First-principles data

We ran DFT-PBEsol on WCoB (Pnma) and found that its formation energy is -0.51 eV per atom.
We ran r²SCAN+rVV10 on Y$_4$BiMgSe$_4$ (#87) and found that its formation energy is -1.70 eV per atom.